First-principles data

When an O atom (neighbours Ga at 1.82 Å (which has 3 O), Ga at 1.85 Å (4 O), In at 2.35 Å (5 O); 2.39 Å from the defect) at an O vacancy holding one H (charge 0; as H on metal; the missing O was bonded to 2 In, 1 Ga and 1 Zn; nearest metals Zn at 1.9 Å, Ga at 1.9 Å, In at 2.0 Å, In at 2.4 Å and Zn at 3.2 Å) in amorphous InGaZnO4 (cooled at 3 K/ps) is calculated with LAK on r2SCAN geometries (remark: a learned potential made the glass; it may ionize in a larger cell; this form is never the stable one in HSE06), the s contribution to the local spin moment in the PAW sphere is 0.003 electrons and the p spin population ρp inside the atom's PAW sphere is 0.051 electrons.
We ran LAK on r2SCAN geometries on an O atom (neighbours Ga at 1.85 Å (which has 4 O), Zn at 1.95 Å (4 O), Zn at 1.97 Å (4 O); 4.94 Å from the defect) at an O vacancy holding one H (charge 0; as H on metal; the missing O was bonded to 4 Zn; nearest metals Zn at 1.7 Å, Zn at 2.0 Å, Zn at 2.3 Å, Zn at 2.7 Å and Zn at 3.2 Å) in gallium zinc oxide (amorphous, 1 Ga per 2 Zn) (remark: a learned potential made the glass; it may ionize in a larger cell; this form is never the stable one in HSE06) and found that its s contribution to the local spin moment in the PAW sphere is 0.008 electrons and its p spin population ρp inside the atom's PAW sphere is 0.050 electrons.
We ran LAK on r2SCAN geometries on an O atom (neighbours Ga at 1.87 Å (which has 4 O), Ga at 1.88 Å (3 O), In at 2.24 Å (5 O); 3.18 Å from the defect) at an O vacancy (charge +1; the missing O was bonded to 2 In and 1 Ga; nearest metals Ga at 1.9 Å, In at 2.1 Å, In at 2.4 Å, Ga at 3.0 Å and Ga at 3.4 Å) in indium gallium oxide (amorphous, 1 In per 2 Ga) (remark: a learned potential made the glass; this form is never the stable one in HSE06) and found that its s contribution to the local spin moment in the PAW sphere is 0.004 electrons and its p spin population ρp inside the atom's PAW sphere is 0.060 electrons.
When an O atom (neighbours Ga at 1.96 Å (which has 5 O), Zn at 2.10 Å (5 O), In at 2.13 Å (5 O), Ga at 2.20 Å (4 O); 1.94 Å from the defect) at an O vacancy (charge +1; the missing O was bonded to 1 In and 2 Ga; nearest metals Ga at 1.7 Å, Ga at 1.9 Å, In at 2.6 Å, Ga at 3.1 Å and Zn at 3.4 Å) in In-Ga-Zn oxide (amorphous, 2:1:2 metal atomic ratio) is calculated with DFT-r2SCAN (remark: a learned potential made the glass; this form is never the stable one in HSE06), the s contribution to the local spin moment in the PAW sphere is 0.004 electrons and the p spin population ρp inside the atom's PAW sphere is 0.051 electrons.
When a Zn atom (neighbours O at 1.97, 2.03, 2.09 and 2.10 Å; H at 1.70 Å; nearest metal Zn at 2.95 Å; 1.7 Å from the defect) at interstitial H (charge 0; as H on metal; nearest metals Zn at 1.7 Å, In at 2.3 Å, Zn at 2.5 Å, Ga at 2.6 Å and Ga at 3.2 Å) in amorphous In-Ga-Zn oxide (In:Ga:Zn = 1:3:6) is calculated with DFT-r2SCAN (remark: a learned potential made the glass; the structure isn't a minimum in HSE06; this form is never the stable one in HSE06), the s contribution to the local spin moment in the PAW sphere is -0.012 electrons, the p spin population ρp inside the atom's PAW sphere is 0.006 electrons and the d spin density integrated over the atom's PAW sphere is 0.066 electrons.
We ran LAK on r2SCAN geometries on a Ga atom (neighbours O at 1.85, 1.89, 2.01 and 2.16 Å; nearest metal In at 3.00 Å; 1.78 Å from the defect) with the most spin in its sphere at an O vacancy (charge +1; the missing O was bonded to 1 In, 1 Ga and 1 Zn; nearest metals Ga at 1.8 Å, In at 2.3 Å, Zn at 2.6 Å, Ga at 3.4 Å and Zn at 3.5 Å) in In-Ga-Zn oxide (amorphous, 2:1:1 metal atomic ratio) (remark: a learned potential made the glass; it may ionize in a larger cell; this form is never the stable one in HSE06) and found that its s contribution to the local spin moment in the PAW sphere is 0.096 electrons, its p spin population ρp inside the atom's PAW sphere is 0.081 electrons and its d spin density integrated over the atom's PAW sphere is 0.001 electrons.
When an H atom (neighbours In at 1.87 Å (which has 4 O), In at 2.11 Å (5 O), In at 2.19 Å (5 O); nearest O at 2.54 and 2.57 Å) at an O vacancy holding two H (charge +1; as two H on metals; the missing O was bonded to 3 In; nearest metals In at 2.1 Å, In at 2.1 Å, In at 2.2 Å, Zn at 3.3 Å and Zn at 3.4 Å) in indium zinc oxide (amorphous, 5 In per 1 Zn) is calculated with LAK on r2SCAN geometries (remark: a learned potential made the glass; the structure isn't a minimum in HSE06; this form is never the stable one in HSE06), the s contribution to the local spin moment in the PAW sphere is 0.002 electrons.
We ran HSE06 on r2SCAN geometries on an In atom (neighbours O at 2.09, 2.12, 2.13, 2.21 and 2.48 Å; nearest metal Zn at 3.19 Å; 2.52 Å from the defect) at interstitial H (charge 0; as H on metal; nearest metals Zn at 1.8 Å, Ga at 2.2 Å, In at 2.5 Å, Ga at 3.2 Å and Ga at 3.4 Å) in In-Ga-Zn oxide (amorphous, 2:3:1 metal atomic ratio) (remark: a learned potential made the glass; the structure isn't a minimum in HSE06; this form is never the stable one in HSE06) and found that its s contribution to the local spin moment in the PAW sphere is -0.005 electrons, its p spin population ρp inside the atom's PAW sphere is -0.005 electrons and its d spin density integrated over the atom's PAW sphere is 0.000 electrons.
We ran LAK on r2SCAN geometries on an O atom (neighbours Ga at 1.89 Å (which has 3 O), Ga at 1.92 Å (4 O), In at 2.24 Å (6 O); 2.03 Å from the defect) at an O vacancy holding one H (charge 0; as H on metal; the missing O was bonded to 3 Ga; nearest metals Ga at 1.6 Å, Ga at 1.9 Å, Ga at 2.3 Å, Ga at 3.4 Å and Ga at 3.6 Å) in amorphous In-Ga oxide (In:Ga = 1:5) (remark: a learned potential made the glass; this form is never the stable one in HSE06) and found that its s contribution to the local spin moment in the PAW sphere is 0.007 electrons and its p spin population ρp inside the atom's PAW sphere is 0.068 electrons.
When a Ga atom (neighbours O at 1.86, 1.88, 1.91, 2.02 and 2.06 Å; nearest metal Ga at 2.90 Å; 4.49 Å from the defect) at an O vacancy holding one H (charge 0; as H on metal; the missing O was bonded to 3 Ga; nearest metals Ga at 1.4 Å, Ga at 1.8 Å, Ga at 2.6 Å, Ga at 3.4 Å and Ga at 3.5 Å) in am-Ga2O3 is calculated with LAK on r2SCAN geometries (remark: a learned potential made the glass; this form is never the stable one in HSE06), the s contribution to the local spin moment in the PAW sphere is 0.002 electrons, the p spin population ρp inside the atom's PAW sphere is 0.003 electrons and the d spin density integrated over the atom's PAW sphere is 0.002 electrons.
We ran DFT-r2SCAN on an In atom (neighbours O at 2.05, 2.06, 2.16, 2.25 and 2.42 Å; nearest metal Ga at 3.04 Å; 2.44 Å from the defect) at an O vacancy (charge +1; the missing O was bonded to 3 In; nearest metals In at 2.0 Å, In at 2.0 Å, In at 2.4 Å, Ga at 3.2 Å and In at 3.5 Å) in indium gallium oxide (amorphous, 1 In per 1 Ga) (remark: a learned potential made the glass; this form is never the stable one in HSE06) and found that its s contribution to the local spin moment in the PAW sphere is 0.007 electrons, its p spin population ρp inside the atom's PAW sphere is 0.002 electrons and its d spin density integrated over the atom's PAW sphere is 0.001 electrons.
We ran LAK on r2SCAN geometries on an O atom (neighbours In at 2.01 Å (which has 5 O), In at 2.05 Å (5 O), In at 2.25 Å (5 O); 2.59 Å from the defect) at an O vacancy (charge +1; the missing O was bonded to 3 In and 1 Ga; nearest metals Ga at 1.9 Å, In at 2.3 Å, In at 2.6 Å, In at 2.6 Å and Ga at 3.2 Å) in In-Ga-Zn oxide (amorphous, 1:4:1 metal atomic ratio) (remark: a learned potential made the glass; this form is never the stable one in HSE06) and found that its s contribution to the local spin moment in the PAW sphere is 0.005 electrons and its p spin population ρp inside the atom's PAW sphere is 0.060 electrons.
When an In atom (neighbours O at 2.05, 2.08, 2.10, 2.18 and 2.63 Å; nearest metal Zn at 2.89 Å; 2.15 Å from the defect) at an O vacancy (charge +1; the missing O was bonded to 2 In and 1 Zn; nearest metals Zn at 1.7 Å, In at 2.1 Å, In at 2.1 Å, Zn at 2.9 Å and Zn at 3.2 Å) in indium zinc oxide (amorphous, 1 In per 2 Zn) is calculated with LAK on r2SCAN geometries (remark: a learned potential made the glass; this form is never the stable one in HSE06), the s contribution to the local spin moment in the PAW sphere is 0.002 electrons, the p spin population ρp inside the atom's PAW sphere is 0.010 electrons and the d spin density integrated over the atom's PAW sphere is 0.013 electrons.
When an In atom (neighbours O at 2.06, 2.10, 2.13 and 2.19 Å; nearest metal Ga at 2.78 Å; 1.98 Å from the defect) at an O vacancy (charge +1; the missing O was bonded to 1 In, 1 Ga and 2 Zn; nearest metals Ga at 1.8 Å, In at 2.0 Å, Zn at 2.6 Å, Zn at 2.8 Å and Zn at 2.9 Å) in In-Ga-Zn oxide (amorphous, 3:1:2 metal atomic ratio) is calculated with LAK on r2SCAN geometries (remark: a learned potential made the glass; the structure isn't a minimum in HSE06; this form is never the stable one in HSE06), the s contribution to the local spin moment in the PAW sphere is 0.028 electrons, the p spin population ρp inside the atom's PAW sphere is 0.047 electrons and the d spin density integrated over the atom's PAW sphere is 0.020 electrons.
We ran HSE06 on r2SCAN geometries on an O atom (neighbours Ga at 1.89 Å (which has 5 O), Ga at 1.89 Å (4 O), Ga at 1.92 Å (3 O); 2.62 Å from the defect) at an O vacancy holding one H (charge 0; as H on metal; the missing O was bonded to 3 Ga; nearest metals Ga at 1.3 Å, Ga at 1.7 Å, Ga at 2.8 Å, Ga at 3.3 Å and Ga at 3.5 Å) in gallium zinc oxide (amorphous, 5 Ga per 1 Zn) (remark: a learned potential made the glass; this form is never the stable one in HSE06) and found that its s contribution to the local spin moment in the PAW sphere is 0.005 electrons and its p spin population ρp inside the atom's PAW sphere is 0.044 electrons.
When an O atom (neighbours In at 2.05 Å (which has 5 O), In at 2.11 Å (4 O), In at 2.16 Å (5 O), Zn at 2.42 Å (4 O); 2.49 Å from the defect) at an O vacancy holding one H (charge 0; as H on metal; the missing O was bonded to 1 In, 1 Ga and 1 Zn; nearest metals Zn at 1.9 Å, Ga at 1.9 Å, In at 2.2 Å, Ga at 3.3 Å and Ga at 3.8 Å) in In-Ga-Zn oxide (amorphous, 3:2:1 metal atomic ratio) is calculated with DFT-r2SCAN (remark: a learned potential made the glass; this form is never the stable one in HSE06), the s contribution to the local spin moment in the PAW sphere is 0.006 electrons and the p spin population ρp inside the atom's PAW sphere is 0.068 electrons.